DFT results

- CNTi₂ (P1̄): r2SCAN+D3(BJ) density of states within about 0.4 eV of the Fermi energy 0.303 states/eV per atom
- Cs₃RbSb₄Sr₄ (I4mm): DFT (PBEsol) bulk modulus B_0 16 GPa
- stannite copper cadmium tin selenide (I4̄2m), P_{Cu}, 25% P: hybrid DFT (HSE06) calculated widest band gap in the vicinity of the Fermi level 0.703 eV, calculated HOMO-LUMO energy gap ΔE_HL 0.703 eV [lab value: undoped Cu2CdSnSe4 (stannite, I-42m): band gap = 0.94 eV (direct)]
- UCuGa (P63/mmc), (11-20) surface, 4.6 Å film: DFT (PBEsol) vacuum work function 3.9 eV
- GeS₂Se₂Sn (Cm): r2SCAN+D3(BJ) calculated VBM–CBM gap 0.7 eV
- GeSnSr (P3m1), Bi_{Sn}, 1 in 9: AM05 (remark: doubtful) substitutional energy 0.4 eV
- CaGeSr (P31m), Zr_{Sr}, 1 in 9: DFT (r2SCAN) total spin magnetic moment of the cell 2 μ_B, maximum site-projected spin moment 0.950 μ_B
- S₅Sc₅Se(1 0 0) (C2/m), 10.9 Å film: v2-sregTM vacuum work function 3.5 eV
- AgHfPt₆ (P4/mmm), V_{Pt}⁰ (next to 4 Ag and 8 Pt), 32-atom cell, from the pure elements: optPBE-vdW (remark: doubtful: it includes the strain energy of another functional's geometry) formation enthalpy 1.2 eV
- Ir3CoSi2 (Pmc21), (110) surface, 10.4 Å film: hybrid DFT (HSE06) density of states within about 0.2 eV of the Fermi energy 0.309 states/eV per atom, spin polarization P close to the Fermi level 11.98 %, maximum site-projected spin moment 2.156 μ_B
- Cu2Al4AsPSe4 (C222): BEEF-vdW bulk modulus B_0 65 GPa
- Ba2PdGa2 (C2/m), (001) surface, 10.6 Å film: PET-MAD-S 1.6 (machine-learned potential) surface energy per unit area 0.6 J m-2
- Ag₂RhZr (I4/mmm): SevenNet-0 (machine-learned potential) G_Hill 33.65 GPa, Young's modulus (Voigt–Reuss–Hill average) 93.82 GPa, second-order elastic constant C11 189.0 GPa, second-order elastic constant C12 171.1 GPa, second-order elastic constant C13 110.3 GPa, second-order elastic constant C33 183.8 GPa
- Hf2Zr3Rh3 (Immm), (010) surface, 11.7 Å film: DFT (r2SCAN) density of states within about 0.2 eV of the Fermi energy 0.809 states/eV per atom
- Au₃La₂RhZn₄ (P4̄m2), V_{Au}⁰ (4-fold site), 30-atom cell, from the pure elements: hybrid DFT (HSE06) (remark: doubtful: it includes the strain energy of another functional's geometry) formation enthalpy 1.0 eV
- Co₅Fe₃ (I4/mmm): DFT (PBEsol) density of states within about 0.4 eV of the Fermi energy 1.304 states/eV per atom, spin polarization P close to the Fermi level -25.86 %, G_Hill 80.36 GPa, Young's modulus (Voigt–Reuss–Hill average) 213.5 GPa, maximum site-projected spin moment 2.529 μ_B, Poisson's ratio ν_H in the Hill approximation 0.328
- Au₃CuGa₂(0 1 0) (Pmmn), 10.7 Å film: AM05 density of states within about 0.2 eV of the Fermi energy 0.324 states/eV per atom
- ordered ZnS₀.₆Te₀.₄ (R3m), Bi_{S} (site 3 of 3), 1 in 12: DFT (PBEsol) (remark: doubtful: the moment doesn't fit the electron count, so bands are partly filled on this k-mesh) total spin magnetic moment of the cell 0.555 μ_B, maximum site-projected spin moment 0.075 μ_B
- YPt2Al (R-3m), (11-20) surface, 8.7 Å film: r2SCAN+D3(BJ)+SOC density of states within about 0.2 eV of the Fermi energy 0.558 states/eV per atom
- Al₂C(112̄0) (P3̄m1), 4.6 Å film: hybrid DFT (HSE06) vacuum work function 4.9 eV
- PSiTe₂Y₄ (P2/m), Sn_{Si}, 1 in 4: hybrid DFT (HSE06) density of states within about 0.4 eV of the Fermi energy 0.244 states/eV per atom
- orthorhombic LaTiO3 (Pnma), F substituting for O (5-fold site), 8.33% F: r2SCAN+SOC density of states within about 0.4 eV of the Fermi energy 0.515 states/eV per atom
- barium tellurate(0 0 1) (P2₁/c), 6.8 Å film: DFT (PBEsol) calculated lowest direct bandgap 2.470 eV
- Al₇PSb₆ (I4̄m2), V_{Al}⁰ (site 1 of 4), 28-atom cell, from the pure elements: DFT (PBEsol) (remark: doubtful) formation enthalpy 2.4 eV
- ScHf4N4 (I4/m), (001) surface, 6.7 Å film: r2SCAN+D3(BJ)-ATM+SOC density of states within about 0.2 eV of the Fermi energy 0.442 states/eV per atom
- Nb₂Ru₃Ti(1 1 0) (P4/mmm), 8.6 Å film: hybrid DFT (HSE06) density of states within about 0.2 eV of the Fermi energy 0.518 states/eV per atom
- rutile germanium(IV) oxide, Mg_{Ge}, 1 in 8: DFT (PBEsol) (remark: doubtful: the moment doesn't fit the electron count, so bands are partly filled on this k-mesh) calculated widest band gap in the vicinity of the Fermi level 1.813 eV, calculated HOMO-LUMO energy gap ΔE_HL 0.000 eV [lab value: undoped GeO2 (rutile, P42/mnm): band gap = 4.6 eV]
- ordered In₀.₇₅Ga₀.₂₅As(112̄0) (P3m1), 8.4 Å film: DFT (r2SCAN) ionization potential (IP) 5.4 eV
- Ba₂BrInO₃(1 0 0) (P4/nmm), 8.5 Å film: hybrid DFT (HSE06) electron affinity χ 3.0 eV
- Nb₈Ta(1 0 0) (I4/mmm), 9.8 Å film: DFT (r2SCAN) mean nearest-neighbour (NN) spacing 2.784 Å, film thickness (nucleus to nucleus) 7.921 Å, minimum distance between any two atoms 2.749 Å
- P₃Pd₄SbSr₂ (P4̄m2), Sn_{Sb}, 1 in 4: r2SCAN+SOC substitutional energy 0.0 eV
- Ge₂Ni₄Sc₃Si₂ (Immm): DFT (LDA) density of states within about 0.4 eV of the Fermi energy 0.544 states/eV per atom